Calculated properties

PbCrPuO6 in P-31c, no. 163 by r²SCAN → net magnetic moment μ 0.44 Bohr magnetons per atom
FrTiSe2 in C2/c, no. 15 by r²SCAN+rVV10 → volume 35.6 Å^3/atom
NiSO4 in Pmn21 by r²SCAN+U → ΔEf -1.47 eV per atom; vs measured: NiSO4 (orthorhombic, Cmcm): formation enthalpy = -873 kJ/mol (298 K)
PaPuSe4 in P4/mmm, no. 123 by r²SCAN+rVV10 → D(EF) 0.11 per eV per atom